rev-vdW-DF2 on r2SCAN+rVV10 geometries predicts that one Cu atom on freestanding single-layer h-BN with an isolated N monovacancy (remark: not checked against measurements; leaving the opening costs more) has a through-sheet diffusion barrier from above, starting at the landing site of 2.45 eV and a bottom-to-top penetration barrier (E$_b$) from the as-landed adsorbed state of 2.45 eV.

B2GP-PLYP-D3(BJ)//ωB97X-D3(BJ) gives the gas-phase ion-pair formation e⁻ + SiCl2(NMe2) → SiCl2⁻ + NMe2⁺ + e⁻ (remark: not checked against measurements; a ground state's spin is unsure; the ion is taken intact, though it has a lower isomer) a thermochemical reaction threshold ΔE(0 K) of 9.98 eV.

harmonic transition-state theory on r2SCAN+rVV10//rev-vdW-DF2 predicts that C$_2$H$_4$* → 2 CH$_2$* on Cu(111) (remark: the same calculation in rev-vdW-DF2 missed its lab check on barriers; the saddle has no imaginary mode on a rigid slab) has a log10 k$_{fwd}$ (s⁻¹) at 200 °C of -3.6, a log10 k$_{fwd}$ (s⁻¹) at 300 °C of -0.7, a log10 k$_{fwd}$ (s⁻¹) at 400 °C of 1.2, a log10 of the reverse rate constant in s⁻¹ at 300 °C, per site at unit coverages of 10.7 and a log10 of the reactive sticking coefficient at 300 °C of -10.9.

ωB97M-V//ωB97X-D3(BJ) predicts that the gas-phase dissociation TeH(OMe)⁺ → Te(OMe) + H⁺ (remark: not checked against measurements) has an E$_{diss}$ at 0 K of 7.71 eV.

ωB97M-V//r2SCAN+rVV10 gives the reaction In* + TaF5(g) → [1 Ta in In's place, with 2 F adsorbed]* + InF3(g) at a top In atom (originally bonded to 5 O) on bare bixbyite In$_2$O$_3$(111) surface (1.78 nm² slab cell) (remark: not checked against measurements) a reaction energy for the conversion step of 0.25 eV.

ωB97M-V//ωB97X-D3(BJ) predicts that the gas-phase dissociative ionization e⁻ + PMe2(OtBu) → PMe(OtBu) + CH3⁺ + 2 e⁻ (remark: not checked against measurements) has a thermochemical reaction threshold ΔE(0 K) of 12.81 eV.

HSE06 + transition-state theory with r2SCAN prefactors predicts that an O vacancy holding one H in amorphous InGaZnO4 (mean over sites) (remark: a learned potential made the glass; not checked against measurements; in r2SCAN it would probably ionise first at some sites) has a log10 of the hop rate (s⁻¹) for the lowest-barrier H jump between metal atoms, charge state +1, 100 °C of -12.1, a log10 of the hop rate (s⁻¹) for the lowest-barrier H jump between metal atoms, charge state +1, 250 °C of -4.8 and a log10 of the hop rate (s⁻¹) for the lowest-barrier H jump between metal atoms, charge state +1, 400 °C of -0.8.

ωB97M-V//ωB97X-D3(BJ) predicts that the gas-phase dissociative ionization e⁻ + AlHMe → AlH + CH3⁺ + 2 e⁻ (remark: not checked against measurements) has a thermochemical reaction threshold ΔE(0 K) of 11.57 eV.